Calculated properties

## TiRuIrAl (F-43m), (110) surface, 12.8 Å film
DFT (r2SCAN) results
surface energy γ: 2.8 J/m²

## tetragonal LaTa₂Fe₃ (110) (P4/mmm), 4.3 Å film
DFT-PBEsol results
surface energy γ: 1.8 J/m²

## Sc2MnGe2 (P4/mbm), (100) surface, 9.8 Å film
DFT (r2SCAN) results
remark: not the ground state
surface energy γ: 1.6 J/m²

## beta-PtO2 (Pnnm), (110) surface, 9.5 Å film
DFT-PBEsol results
surface energy γ: 1.3 J/m²

## Sr2AuCu (P21/m), (010) surface, 8.9 Å film
hybrid DFT (HSE06) results
remark: doubtful: it includes the strain energy of another functional's geometry
surface energy γ: 0.6 J/m²

## MoNiSi (Pnma), (010) surface, 9.0 Å film
DFT (r2SCAN) results
surface energy γ: 2.8 J/m²

## Ta4SnC2P (P-6m2), (11-20) surface, 8.1 Å film
DFT (r2SCAN) results
surface energy γ: 2.4 J/m²

## monoclinic ordered Hf₀.₄Zr₀.₆C (100) (C2/m), 19.0 Å film
DFT-PBEsol results
surface energy γ: 4.0 J/m²

## orthorhombic La₅IrGa₂ (100) (Pbam), 11.9 Å film
hybrid DFT (HSE06) results
remark: doubtful: it includes the strain energy of another functional's geometry
surface energy γ: 0.7 J/m²

## Fr2Na3I5 (C2/m), (010) surface, 4.9 Å film
DFT-PBEsol results
surface energy γ: 0.1 J/m²

## tetragonal Cu₂ZnI₄ (101) (I-42m), 15.9 Å film
hybrid DFT (HSE06) results
surface energy γ: 0.1 J/m²

## orthorhombic ordered Mg₀.₇₅Zn₀.₂₅Ga (100) (Immm), 4.5 Å film
DFT (r2SCAN) results
surface energy γ: 0.7 J/m²

## rhombohedral ordered Mg₀.₂Hg₀.₆Zn₀.₂Te (11-20) (R3m), 4.5 Å film
r2SCAN+D3(BJ) results
remark: doubtful: it includes the strain energy of another functional's geometry
surface energy γ: 0.3 J/m²

## rhombohedral Sc₄CoPd₂Zn (10-10) (R-3m), 4.0 Å film
DFT-PBEsol results
surface energy γ: 1.6 J/m²

## ScZrN2 (R-3m), (11-20) surface, 11.2 Å film
r2SCAN+SOC results
remark: doubtful: it includes the strain energy of another functional's geometry
surface energy γ: 3.0 J/m²

## orthorhombic BaNiGa₂ (001) (Cmcm), 10.6 Å film
DFT (r2SCAN) results
surface energy γ: 0.9 J/m²

## tetragonal ordered Hf₀.₅Zr₀.₅Ag (110) (P4mm), 4.8 Å film
r2SCAN+SOC results
remark: doubtful: it includes the strain energy of another functional's geometry
surface energy γ: 1.6 J/m²

## perovskite RbCuF₃ (100) (I4/mcm), 8.8 Å film
r2SCAN+SOC results
remark: doubtful: it includes the strain energy of another functional's geometry
surface energy γ: 0.4 J/m²

## tetragonal FeCoGa (100) (I4mm), 4.3 Å film
DFT (r2SCAN) results
surface energy γ: 2.0 J/m²

## orthorhombic WRh (100) (Pmma), 13.2 Å film
DFT-PBEsol results
surface energy γ: 2.8 J/m²

## monoclinic Ta₂NiGe (100) (P2₁/m), 9.6 Å film
hybrid DFT (HSE06) results
remark: doubtful: it includes the strain energy of another functional's geometry
surface energy γ: 2.6 J/m²

## orthorhombic SrLaAgSTe₂ (010) (Cmcm), 21.6 Å film
PET-MAD-S 1.6+D3(BJ) (machine-learned potential) results
surface energy γ: 0.7 J/m²

## tetragonal V₄MnAl (110) (P4/mmm), 8.4 Å film
hybrid DFT (HSE06) results
remark: doubtful: it includes the strain energy of another functional's geometry
surface energy γ: 2.5 J/m²

## tetragonal LaPdZnGa₂ (100) (I-4m2), 8.7 Å film
SevenNet-0 (machine-learned potential) results
surface energy γ: 0.8 J/m²

## triclinic Ba₂Sr₂Ca₃ (010) (P-1), 17.0 Å film
PET-OMAD-S (machine-learned potential) results
surface energy γ: 0.4 J/m²

## trigonal Pt₇Au₂ (0001) (P-31m), 6.9 Å film
vdW-DF-C09 results
remark: doubtful: it includes the strain energy of another functional's geometry
surface energy γ: 2.3 J/m²

## hexagonal Mg₃YZn₃ (0001) (P6₃/m), 4.5 Å film
DFT (LDA) results
remark: doubtful: it includes the strain energy of another functional's geometry
surface energy γ: 1.0 J/m²

## trigonal LaAlSi₂ (11-20) (P-3m1), 6.2 Å film
DFT (r2SCAN) results
surface energy γ: 1.0 J/m²

## tetragonal BaRh₂GaAs (100) (I4mm), 6.3 Å film
DFT (LDA) results
remark: doubtful: it includes the strain energy of another functional's geometry
surface energy γ: 1.4 J/m²

## orthorhombic Ba₅P₄ (001) (Cmce), 16.7 Å film
DFT-PBEsol results
remark: doubtful: this method may have relaxed the cell to another structure than the given one
surface energy γ: 0.4 J/m²

## hexagonal RhB (10-10) (P6₃/mmc), 11.6 Å film
DFT-PBEsol results
surface energy γ: 2.8 J/m²

## tetragonal In₄SbSe₃ (100) (I4/mmm), 11.8 Å film
r2SCAN-L results
remark: doubtful: it includes the strain energy of another functional's geometry
surface energy γ: 0.2 J/m²